Computed values

Formula	Symmetry	System	Functional	Remark	Maximum site-projected spin moment [μB]
V3NbS12	P1	-	HSE06+D3(BJ)	doubtful	1.250
D019 PtCo3	P6_3/mmc	(0001) face, slab thickness = 6.1 Å	r²SCAN+rVV10	-	2.076
hexagonal TbH3O3	-	(0001) face, slab thickness = 8.8 Å	DFT-HSE06	-	5.894
AlFeSr2O6	P4/mmm	Si_Al defect, 1 out of 4	HSE12s	-	3.573